r2SCAN meta-GGA predicts that Y3Ru2Rh (Cmmm) has a mean Bader charge on yttrium atoms of 1.54 e, a mean Bader charge on ruthenium atoms of -1.54 e and a mean Bader charge on rhodium atoms of -1.52 e.